First-principles data

Crystal & Symmetry & System & Method & Remark & Result \\
\hline
m-TaS$_{3}$ & - & at 600 K & r²SCAN+rVV10 & - & median heat-carrier MFP 21 nm; median speed of heat-carrying phonons 2.1 km s⁻¹; median heat-carrier lifetime 8.1 ps \\
trigonal Mn1 O6 Sb1 Sr1 & P312, no. 149 & at 300 K & r²SCAN+U & - & median heat-carrier MFP 14 nm; median speed of heat-carrying phonons 2.5 km s⁻¹; median heat-carrier lifetime 5.5 ps \\
cubic N8 Si1 Ti7 & Fm$\bar{3}$m, no. 225 & at 600 K & DFT-r2SCAN & metallic, and in good metals electrons carry most of the heat; by r2SCAN, their part is 21 W/(m K) at 300 K; the lattice part leaves out scattering by electrons, so may be too high & κ$_{lat}$ 8.4 W/m·K; lattice thermal conductivity κ$_{pure}$ of isotopically pure material 8.5 W/m·K; lattice thermal conductivity including grain-boundary scattering (100 nm grains) 5.4 W/m·K; lattice contribution to the thermal diffusivity 2.1 mm²/s; isochoric volumetric heat capacity 4.10 MJ/(m³ K); heat-capacity-weighted anharmonic phonon linewidth as a percentage of frequency 6.1 \\
MnGa2Se2S2 & P1 & - & DFT-r2SCAN & - & frequency of the highest phonon mode 367 1/cm; highest long-wavelength LO phonon frequency ω$_{LO}$ 367 1/cm; average phonon wavenumber 189 1/cm; Debye temperature from the mean phonon frequency 363 K; largest gap in the phonon spectrum 32 1/cm; zero-point energy correction 35.2 meV atom⁻¹ \\
monoclinic Al3 B1 N4 & Cm, no. 8 & - & DFT-r2SCAN & - & index of refraction (polarization at polar angle 55° from z, azimuth 180° from x) 2.095; refractive index for light polarized along the b axis 2.116; index of refraction (polarization at polar angle 35° from z, azimuth 0° from x) 2.128 \\
tetragonal Ca1 Cu2 Ge1 S4 & I$\bar{4}$2m, no. 121 & - & DFT-r2SCAN & - & strongest IR peak position 244 1/cm; IR intensity of the most intense mode 700 km/mol; ΣI_IR 2043 km/mol; maximum polar-mode LO frequency ω$_{LO}$ 411 1/cm \\
orthorhombic Cu2 Ga1 La1 O7 Sr2 & Ima2, no. 46 & - & DFT-r2SCAN & - & net magnetization 0.00 μ_B/atom \\
MoO3 & Pna21 & - & DFT-r2SCAN & - & F$_{vib}$(50 K) 76 meV atom⁻¹; F$_{vib}$(100 K) 74 meV atom⁻¹; F$_{vib}$(200 K) 65 meV atom⁻¹; F$_{vib}$(298 K) 50 meV atom⁻¹; F$_{vib}$(600 K) -33 meV atom⁻¹; F$_{vib}$(1000 K) -197 meV atom⁻¹ \\